amorphous Ti48Al12C40, melt-quenched
functional: DFT-PBEsol
remark: some light atoms bonded to each other; a learned potential made the glass
shortest Al–Al distance: 2.50 Å
Al–C distance of closest approach: 1.92 Å
Al–Ti distance of closest approach: 2.47 Å
shortest C–C distance: 1.39 Å
C–Ti distance of closest approach: 1.95 Å
shortest Ti–Ti distance: 2.49 Å

NiSi (Pnma), randomly placed Al atoms on Si sites, 3.1 per 100 lattice sites, or 6% of the Si sites
functional: DFT-PBEsol
shortest Al–Al distance: 2.73 Å
closest Al···Si contact: 2.63 Å
closest Al···Ni contact: 2.34 Å
shortest Si–Si distance: 2.58 Å
closest Si···Ni contact: 2.23 Å
shortest Ni–Ni distance: 2.57 Å